PET-MAD (a learned potential) predicts that a Σ19(331) boundary in copper with sulfur segregated to interstitial position 1 (3-fold cell) has a per-defect segregation energy of -0.785 eV, a GB energy of 0.615 J/m^2 and an excess volume of 0.639 Å.